According to dielectric-dependent PBE0, a-Hf$_{0.7}$Ta$_{0.3}$O$_{2.15}$/monolayer molybdenum disulfide (remark: a learned potential made the glass; this method failed its lab check) has a calculated insulator gap of 5.764 eV.

At the r²SCAN+rVV10 level, molybdenum(110) with a c-BN(110) overlayer (remark: this method missed its lab check) shows a static permittivity of the film along the normal of 7.14.